Simulation summary

Calculations on a Sn atom (bonded to 4 O at 2.06 to 2.14 Å and 1 Al at 2.66 Å; 1.9 Å from the defect's centre; 2.0 Å into the SnO from the interface) at a regular Sn-Al bond with added H (charge +1; 0.3 Å into the SnO from the interface) in a stack of Al2O3 (amorphous) on (001) SnO with HSE06 ΔSCF on HSE06+D3(BJ) geometries (remark: atoms' shifts narrowly missed their lab check; one small model of the interface; the passivant doesn't stay bonded at the defect; the named bond stays whole, and another breaks) yield a Sn 3d BE shift (reference: mean line position inside defect-free SnO) of 0.69 eV.